Calculations on Nb_Hf in free-standing monolayer 1T-HfS<sub>2</sub> with r2SCAN+rVV10+SOC (remark: such values missed their lab check) yield a transition level above valence band (-1/-2) of 1.94 eV, a transition level below conduction band (-1/-2) of -0.37 eV and a transition level relative to the vacuum level (-1/-2) of -4.71 eV.
With PBEsol with a finer k-mesh on r2SCAN+rVV10 geometries, we obtain for an MFM capacitor at V = 0 (film: Pca21 HfO<sub>2</sub> (001), both electrodes: TaC (111) with Ta termination) (abrupt monodomain MFM stack, ferroelectric of 8 cation layers, rs-TaC strained to its lattice, P with respect to cubic fluorite) (remark: the same calculation in HSE06 missed its lab check) an electron barrier (interface that the polarization points away from) of 1.17 eV, an electron barrier (interface that the polarization points toward) of 1.73 eV, a hole barrier (interface that the polarization points away from) of 3.25 eV and a hole barrier (interface that the polarization points toward) of 2.69 eV.
With rev-vdW-DF2, we obtain for the band of the C-H stretch of CH2 bonded to C and N (the lower in wavenumber of 2 such; 5 modes per cell) at the reacting site after the step N-H* + Hf(NEtMe)4 → N-Hf(NEtMe)3* + HNEtMe on α-cristobalite SiO2(101) with 4.9 NH2 per nm² (1.6 nm² cell) (remark: such values missed their lab check in r2SCAN+rVV10; one of several forms of this termination; the product may have lower forms) a harmonic wavenumber (intensity-weighted mean) of 2833 cm-1.
Calculations on an O atom (bonded to 1 In and 2 Ga; 2.83 Å from the defect) at interstitial H (charge -1; as H on metal; nearest metals Zn at 1.5 Å, Ga at 2.5 Å, Ga at 2.7 Å, In at 2.9 Å and Ga at 3.0 Å) in amorphous InGaZnO4 (cooled at 3 K/ps) with r2SCAN meta-GGA (remark: such values missed their lab check; a learned potential made the glass; usually not the lowest form at this charge; includes a lasting rearrangement of the glass) yield a quadrupole coupling C_Q of ¹⁷O of 6.21 MHz and a field-gradient asymmetry η of 0.21.